Computed values

amorphous SiO2 with 4.1 F per nm², etch step (*O)SiF3 + H2O(g) → *OH + SiF3(OH)(g) (H2O breaking the last Si-O back bond; once the site has reacted with 1 HF), at the Si that starts bonded to F at 1.56, F at 1.57, F at 1.57 and O at 1.61 Å, whose 1.61 Å bond breaks, 1.45 nm² cell / r2SCAN+rVV10 (remark: one patch of a glass that a learned potential made; one site of one small amorphous model; the surface is metastable, as it has a lower form; charges from the smooth valence density) / net Bader charge on the Si atom involved in the reaction at the transition state: 3.28 e / net Bader charge on the H atom involved in the reaction at the transition state: 0.67 e